Computed values

Q: What does HSE06@PBE give for the NaCl-type LiI (110) surface (slab thickness = 12.8 Å)?
A: The calculated band gap is 4.66 eV.
When bulk LiI (Fm-3m) is measured, the band gap is 6.0 eV.

Task: estimate the LDA result for the monoclinic Y$_2$Sc$_2$InN$_5$ (100) surface (C2/m, monoclinic) (slab thickness = 14.1 Å).
Answer: calculated band gap 0.00 eV

Task: estimate the PBE+D3(BJ) result for a sheet of In2SeS (P-3m1) (3 layers).
Answer: calculated band gap 0.98 eV

Task: estimate the PBE result for the tetragonal HfTiRuCu (110) surface (P4mm, tetragonal) (slab thickness = 4.4 Å).
Answer: calculated band gap 0.00 eV

Task: estimate the HSE06@PBE result for InGa2Al2SbAs4 (Cm).
Answer: calculated band gap 0.89 eV

Task: estimate the HSE06 result for the orthorhombic AlBN$_2$ (010) surface (Pmc2$_1$, orthorhombic) (slab thickness = 10.0 Å).
Answer: calculated band gap 3.13 eV

Task: estimate the rSCAN result for 3C-SiC (F-43m).
Answer: calculated band gap 1.74 eV
As measured, it has a band gap of 2.39 eV (3C, 298 K).

Q: What does HSE06@PBE give for double perovskite Ba$_2$LiReO$_6$ (Fm-3m, cubic)?
A: The calculated band gap is 3.42 eV.

Q: What does HSE06@PBE give for an atomically thin sheet of trigonal MoSeTe (P-3m1, trigonal) (2 monolayers)?
A: The calculated band gap is 1.44 eV.

Q: What does revTPSS give for the (11-20) surface of Cd2SSe (P3m1) (8.6 Å film)?
A: The calculated band gap is 1.86 eV.

Task: estimate the HSE06@PBE result for GaAlIn2O6 (R3).
Answer: calculated band gap 3.75 eV

Q: What does LDA give for a (11-20)-cut slab of CrB$_2$ (approximately 7 Å thick, with V on the outermost Cr sites)?
A: The calculated band gap is 0.00 eV.

Task: estimate the LDA+U result for Zr2TiSnO8 (I-4m2).
Answer: calculated band gap 3.35 eV

Task: estimate the HSE06 result for HfO2 (P42/nmc).
Answer: calculated band gap 6.18 eV
In the lab, HfO2 (phase not stated) shows a band gap of 5.93 eV.

Task: estimate the HSE06 result for rhombohedral ScGaBiAlO$_6$ (R3, rhombohedral).
Answer: calculated band gap 4.17 eV

Task: estimate the HSE06 result for orthorhombic Ge$_3$Si$_5$ (Amm2, orthorhombic).
Answer: calculated band gap 0.97 eV